| Formula | Space group | System | Theory | Remark | Result |
|---|---|---|---|---|---|
| tetragonal Ta | P4$_2$/mnm, tetragonal | Si diffusing interstitially | optB86b-vdW on r²SCAN geometries | not checked against measurements | formation energy of the highest transition state for Si migration, referenced to bulk Si 2.30 eV |
| β-Si3N4(0001) with 6.0 NH2 and 6.0 NH per nm² | - | band of the N-H stretch of NH bonded to two Si (the higher in wavenumber of 2 such; one mode per cell) at the reacting site after the step N-H* + Hf(OMe)4 → N-Hf(OMe)3* + MeOH, 1.5 nm² cell | r²SCAN+rVV10 | such values missed their lab check in r2SCAN+rVV10; the product may have lower forms | wave number (harmonic) 3510 cm^-1; Morse estimate of the anharmonic vibrational wave number 3351 cm^-1; harmonic wavenumber with deuterium substituted for hydrogen 2564 cm^-1 |
| amorphous InGaZnO4 | - | Ga atom (neighbours O at 1.77, 1.79 and 1.88 Å; nearest metal Zn at 2.94 Å; 1.78 Å from the defect) at an O vacancy (charge +1; the missing O was bonded to 2 Ga and 1 Zn; nearest metals Ga at 1.8 Å, Ga at 1.8 Å, Zn at 2.4 Å, Ga at 3.9 Å and In at 3.9 Å) | LAK on r²SCAN geometries | a learned potential made the glass; this form is never the stable one in HSE06 | site-projected s spin magnetisation (PAW sphere) 0.030 electrons; p component of the local spin magnetization in the PAW sphere 0.064 electrons; d contribution to the atomic spin moment inside the PAW sphere 0.013 electrons |
| HBr/α-Al$_2$O$_3$(0001) adsorption system (5.1 molecules nm⁻², initially clean surface) | - | in-plane supercell area: 1.37 nm2 | r²SCAN+rVV10 | - | avg. Bader partial charge prior to modification, surface O binding 1 added H -1.71 e; avg. Bader partial charge, surface O carrying 1 added H, after modification -1.53 e; starting mean length of the surviving O–Al back bonds at surface O to which 1 added H will be bonded 1.791 angstrom; mean interatomic distance along intact O–Al back bonds in the modified surface, for surface O binding 1 added H 1.969 angstrom |